{"formula": "V_P near the interface of pseudomorphic In0.5Ga0.5P on GaAs(001)", "case": "0.7 angstroms inside the In0.5Ga0.5P from interface 1, at a site with 3 Ga and 1 In bonds", "xc": "HSE", "remark": "one site in one model; one charge is only metastable; includes a wider rearrangement of the stack; not converged with the cell's size; this method missed its lab check", "Et − Ev (-2/-3), In0.5Ga0.5P [eV]": 1.61, "CTL (-2/-3) depth below the In0.5Ga0.5P CBM [eV]": 0.15}